DFT results

InO3V (P2/c) by r2SCAN+U → volume 11.7 Å³ per atom
AgCuPtS2 (P-4m2) by r2SCAN+rVV10 → density 8.16 g/cm³, energy above competing phases 36 meV/atom, cohesive energy 4.20 eV/atom, states at Fermi level 0.34 per eV per atom
Fe3In6O18VZn2 (P-62m) by r2SCAN+U → net moment 0.00 μB per atom
MgMn2Pd3 (P2/m) by r2SCAN → magnetisation 0.00 T, size of the spin polarisation at Fermi level 0.00 %, lead of parallel spins over the best other order -136 meV per magnetic atom
Cl4ORe (I4) by r2SCAN+rVV10 → net moment 0.00 μB per atom
HNiPd5Tl2 (P4/mmm) by PBEsol → volume 14.2 Å³ per atom
Ga2Se2Te (Cc) by r2SCAN+rVV10 → energy of formation -0.58 eV per atom
K3Mn2Sb3TeTi (Cm) by HSE06 → calculated band gap 1.26 eV
Zn2Co3IrS8 (R-3m), (10-11) surface, no spin by r2SCAN → surface energy 1.11 J/m²
AuMgSb (F-43m) by r2SCAN+rVV10 → net moment 0.00 μB per atom
AlTi3N5 (P63/mmc) by r2SCAN → energy of formation -1.50 eV per atom
C2CoNa3O7 (P-1) by HSE06 → calculated band gap 3.44 eV
scheelite-type ScVO4 (I41/a) by r2SCAN → shear modulus 53 GPa, Young's modulus 144 GPa
InNi4Rh (P3m1) by r2SCAN → largest atomic moment 0.80 μB, magnetisation 0.43 T, size of the spin polarisation at Fermi level 55 %, lead of parallel spins over the best other order 48 meV per magnetic atom
HfO(CO3) (P-6m2) by r2SCAN+rVV10 → energy of formation -2.45 eV per atom
TiSeF8 (P21/c) by r2SCAN → density 3.06 g/cm³, energy above competing phases -11 meV/atom, cohesive energy 4.15 eV/atom
LiAlB4C4 (P63mc) by diffusion Monte Carlo on cohesion (with LDA's fixed nodes, against r2SCAN) → correction by diffusion Monte Carlo to the cohesive energy -0.08 eV per atom
Ti3Ni2Al (Fd-3m) by r2SCAN → volume 14.3 Å³ per atom
(210) AuBiEuO6Y surface (P-1) by r2SCAN → surface energy 0.67 J/m²
Mn2RhTi (P4/mmm) by r2SCAN → density 7.54 g/cm³, energy above competing phases 35 meV/atom, cohesive energy 4.57 eV/atom, states at Fermi level 0.55 per eV per atom
GaO3V (R3c) by r2SCAN+U → shear modulus 64 GPa, Young's modulus 175 GPa
CrMoF6 (R-3) by r2SCAN+U → net moment 0.00 μB per atom
Ca6LiMn2NiO12 (R32) by r2SCAN → density 4.05 g/cm³, cohesive energy 5.34 eV/atom
(211) BeFe4SiV2 surface (P4/mmm), no spin by PBEsol → surface energy 3.71 J/m²
Cs10Rb2TiPb5Sn3S4 (P21/m) by r2SCAN+rVV10 → volume 43.4 Å³ per atom
(201) B6LiNa5O12 surface (P1) by r2SCAN → surface energy 0.63 J/m²
HfN2O7 (R-3) by r2SCAN+rVV10 → energy of formation -1.28 eV per atom
AlNO4 (F-43m) by r2SCAN → energy of formation -1.23 eV per atom
BCr4 (Cmcm) by r2SCAN → energy of formation -0.15 eV per atom
V8WGe (P2/m), (10-3) surface by r2SCAN → work function 4.68 eV
La3NbS5 (P4/mmm) by r2SCAN+rVV10 → net moment 0.00 μB per atom
Mn3Co4Ga5 (P2/m) by r2SCAN → energy of formation -0.19 eV per atom